Simulation summary

crystal, space group, case, functional, remark, result, experimental value
LiNa7Se4, P-43m, -, MACE-MPA-0 (machine-learned potential), -, transverse speed of sound in a polycrystal 2.459 km/s; elastic Debye temperature 275.4 K, -
VZrS2Se2, Pm, -, PBE+D3(BJ), -, lattice constant a 5.772 Å; lattice constant b 3.475 Å; lattice constant c 6.033 Å; density 4.998 g/cm³; mean distance to the nearest neighbour 2.456 Å; β of the conventional cell 90.05 °, -
GaTlZnO4, R3m, "neutral antisite Tl on the Ga sublattice, 28-atom cell, from the pure elements", SevenNet-0 (machine-learned potential), -, defect formation energy 3.57 eV, -
HgCd2F6(100) surface, Immm, 3.8 Å film, DFT-PBEsol, -, electron affinity 5.36 eV, -
Zn5S2Se2Te(100) surface, I-4m2, 4.0 Å film, AM05, -, ionization potential 5.12 eV, -
Zn2Cd2Se3S, Fmm2, -, GLLB-SC, -, hole mass (harmonic mean over directions) 0.293 m_e, -
rock-salt zirconium nitride(001) surface, -, 11.5 Å film, MACE-MPA-0 (machine-learned potential), -, surface energy 1.40 J/m², -
InSc2N3(10-10) surface, P-3m1, 8.4 Å film, DFT (r2SCAN), -, ionization potential 3.73 eV, -
Cu2Se, Cmcm, "As substituting for Se, 12.5% As", DFT-PBE, -, density of states within about 0.4 eV of the Fermi level 0.136 states/eV per atom, -
orthorhombic magnesium silicon nitride, Pna2_1, -, DFT-PBEsol, -, energy of formation -1.32 eV per atom, -
Pb5SnSe6, C2/m, "(010) surface, 6.4 Å film", DFT-PBEsol, -, surface energy 0.55 J/m², -
Ta2ZrC3(010) surface, Immm, 9.1 Å film, DFT (r2SCAN), -, density of states within about 0.2 eV of the Fermi level 0.191 states/eV per atom, -
Al5PAs4(11-20) surface, R3m, 4.0 Å film, rev-vdW-DF2, -, ionization potential 5.85 eV, -
GaIn2AsSb2, P3m1, "Te substituting for Sb (next to 1 Ga and 3 In), 1 in 8", DFT-PBEsol, doubtful, substitution energy -0.20 eV, -
Cd2SSe(11-20) surface, R3m, 8.4 Å film, Stillinger-Weber (force field), -, surface energy 0.84 J/m², -
Ba3NaN, P6_3/mmc, "O substituting for N, 1 in 6", PBE+D3(BJ), "doubtful: the average over energy may be far from the value at the Fermi level itself, and can even change the other way", density of states within about 0.4 eV of the Fermi level 0.818 states/eV per atom, -
In4AgNi3Co3Pd, Pm, -, SevenNet-0 (machine-learned potential), -, highest zone-centre vibration of the computed cell 247.6 cm⁻¹, -
cinnabar mercury telluride(10-10) surface, -, 10.9 Å film, DFT-PBE, -, calculated band gap 0.91 eV, bulk HgTe (phase not stated): band gap 0.0 eV (zero-gap material)
Mo3Se2S4, -, 2D slab, DFT-PBE, -, mean in-plane Young's modulus of the sheet 116.3 N/m, -
WTa2CN2(010) surface, Amm2, 5.8 Å film, vdW-DF, doubtful: it includes the strain energy of another functional's geometry, surface energy 3.34 J/m², -
Cs4I3Br, Im-3m, "neutral O interstitial, 32-atom cell", hybrid DFT (HSE06), -, calculated widest gap near the Fermi level 4.073 eV; calculated gap between filled and empty levels 4.073 eV, -
W2SSeTe2, P3m1, "As substituting for Te (site 2 of 2), 1 in 8", r2SCAN+rVV10, -, substitution energy 0.46 eV, -
karrooite (magnesium dititanate), Cmcm, "(001) face, 5.0 Å film", PW91, doubtful: it includes the strain energy of another functional's geometry, surface energy 1.14 J/m², -
titanium monosilicide (TiSi), Cmmm, -, DFT (r2SCAN), -, lattice constant a 3.630 Å; lattice constant b 4.178 Å; lattice constant c 3.805 Å, -
defect stannite zinc thiogallate(101) surface, -, 9.3 Å film, PBE+D3(BJ), -, calculated smallest direct gap 2.253 eV, -
SnGeSi, P3m1, "neutral Ge vacancy (next to 1 Ge and 3 Sn), 24-atom cell", DFT (r2SCAN), -, mean outward shift of the defect site's first shell of neighbours -0.203 Å; largest shift of a host atom 0.215 Å, -
CuPt(11-20) surface, P-6m2, 8.2 Å film, PW91, -, density of states within about 0.2 eV of the Fermi level 0.789 states/eV per atom, -
Bi2In2Ni3(001) surface, C2/m, 5.1 Å film, vdW-DF-C09, -, work function 4.06 eV, -
hexagonal gallium telluride, -, "2D slab, 1 layer", PET-OMat-S (machine-learned potential), doubtful: it includes the strain energy of another functional's geometry, energy of formation -0.36 eV per atom, -
zinc silicon nitride (ZnSiN2), R3m, "Cu substituting for Zn, 1 in 7", revPBE+D3(BJ), -, calculated widest gap near the Fermi level 0.526 eV; calculated gap between filled and empty levels 0.000 eV, -
zinc-blende GaN, F-43m, "(110) surface, 6.4 Å film", vdW-DF, doubtful: it includes the strain energy of another functional's geometry, surface energy 1.78 J/m², -
aluminum phosphate (AlPO4), P2_1, "(001) face, 9.0 Å film", DFT (r2SCAN), doubtful: it includes the strain energy of another functional's geometry, surface energy 1.03 J/m², -